B2GP-PLYP-D3(BJ)//ωB97X-D3(BJ) gives the gas-phase ion-pair formation e⁻ + PCl2(NHtBu) → PCl2⁻ + NHtBu⁺ (rearranged) + e⁻ (remark: not checked against measurements) an Eth (thermochemical, 0 K) of 6.68 eV.
RPBE + dilute-defect thermodynamics predicts that WAl5 (P6_322, #182) (0.2 atomic percent excess tungsten) (remark: the same calculation in r2SCAN missed its lab check on diffusion in compounds) has a c-axis effective activation energy for diffusion mediated by Al vacancies at 300 °C, E_f + Em of 1.71 eV, a total effective activation energy Qc for diffusion parallel to the c axis by the Al antisite/vacancy defect pair at 300 °C, sum of formation and migration terms of 10.13 eV and an effective diffusion activation energy, interstitial Al, c direction, 300 °C, including formation and migration contributions of 4.68 eV.
transition-state theory on optB88-vdW//r2SCAN+rVV10 predicts that the reaction HfCl4 → HfCl3* + Cl* at a full inhibitor layer of 3-hexyne (bound by hexyne → C6H9* + ½ H2; 3.4 per nm²), less one molecule per cell, on clean Co(0001) surface (1.47 nm² supercell, gas pressure 10 Pa) (remark: not checked against measurements; from a constrained structure, not a true saddle; the top may be a constrained point on the way into the layer; with estimated vibrations) has an activation energy for reaction out of the adsorbed state from the Arrhenius equation at 250 °C of 0.22 eV, a log10 of the forward rate constant from the adsorbed state (s⁻¹) at 250 °C of 11.4, a lg(k_rev/s⁻¹), T = 250 °C of 11.8 and a log10 of the forward turnover frequency in s⁻¹ at 250 °C, neglecting the reverse reaction of 4.1.
HSE06 ΔSCF on r2SCAN geometries predicts that an In atom (with a share of the trapped electrons; neighbours O at 2.21, 2.25, 2.28, 2.28 and 2.35 Å; nearest metal Ga at 2.81 Å; 1.78 Å from the defect) at an O vacancy (charge 0; the missing O was bonded to 2 In and 1 Ga; nearest metals Ga at 1.6 Å, In at 1.8 Å, In at 2.4 Å, Ga at 3.3 Å and Zn at 3.4 Å) in InGaZnO4 (amorphous, quench rate = 3 K/ps) (remark: not checked against measurements; a learned potential made the glass) has a XPS chemical shift ΔEb of the In 3d level relative to its mean in the defect-free film of -0.29 eV.
ωB97X-D3(BJ) predicts that the Si(OCH3)3(CH2CH2CH3)···Si(O)(OSiH3)3 reactant complex on the gas-phase pathway to Si(OCH3)3(CH2CHCH3) + Si(OH)(OSiH3)3 (doublet; second reactant: a molecular model of a non-bridging oxygen, which is an Si-O radical; surface modeled: silica) has a molar entropy at 298 K and 1 bar referenced to the isolated reactants of -232.2 J/(mol K), a sum of Hirshfeld charges on the atoms of the first reactant of 0.12 e and an excess of spin-up over spin-down electrons on the first reactant's atoms of 0.08.
rev-vdW-DF2//r2SCAN+rVV10 predicts that the etch step (*O)2Si(CH3)2 + HF(g) + HF(g) → (*O)SiF(CH3)2 + *OH + HF(g) (HF breaking the Si-O back bond, with a second HF as the proton's relay) on amorphous SiO2 with 4.1 Si-CH3 per nm² (at the Si that starts bonded to O at 1.64, O at 1.65, C at 1.84 and C at 1.85 Å, whose 1.65 Å bond breaks, 1.45 nm² cell) (remark: not checked against measurements; may include the release of crowding strain; one patch of a glass that a learned potential made; one site of one small amorphous model) has an energy of reaction for infinitely separated reactants and products of -0.69 eV and a ΔE (separated reactants → adsorbed products) of -0.83 eV.
r2SCAN on r2SCAN+rVV10 geometries gives a surface Ru atom (bonded to 9 Ru, and to O of the adsorbate; 0.1 Å above the adsorbate-free surface's top heavy atom; one of 4 alike) beside the adsorbed product of the step MoO2Cl2 → MoOCl2* + O* on bare Ru(0001) (coverage 0.99 per nm²) (remark: the product may have lower forms) an initial-state Bader charge of Ru (no core hole) of 0.26 e, a Bader charge on Ru in the core-hole state, including the charge of the hole of -0.05 e and an initial-state Ru 3d5/2 CLS range over like atoms (max − min) of 0.10 eV.
harmonic transition-state theory on rev-vdW-DF2 gives CH2CHCH2(a) → CH2CHCH(a) + H(a) on the Si-terminated (111) face of CoSi2 (remark: this method missed its lab check on barriers; the barrier may be too low, as DFT didn't follow the whole path) a 200 °C forward rate constant, log10(k/s⁻¹) of 5.7, a 300 °C forward rate constant, log10(k/s⁻¹) of 7.1, a 400 °C forward rate constant, log10(k/s⁻¹) of 8.2 and a log10 of the backward rate constant in site⁻¹ s⁻¹ at 300 °C and unit coverages of 6.1.